Calculated properties

## reduced-density amorphous InGaZnO4 (ρ = 4.75 g cm⁻³), Zn atom (bonded to 2 O; to 3 O without the defect; 1.61 Å from the defect) at an O vacancy (charge 0; the missing O was bonded to 2 In and 1 Zn; nearest metals Zn at 1.6 Å, In at 1.9 Å, In at 2.5 Å, Ga at 3.0 Å and Ga at 3.5 Å)
r2SCAN results
remark: not checked against measurements; a learned potential made the glass; with the core hole its sign may differ
initial-state Zn 1s binding-energy shift (relative to its element's mean in the defect-free film): 1.06 eV
initial-state Zn 1s binding-energy shift (relative to the same atom without the defect): 0.53 eV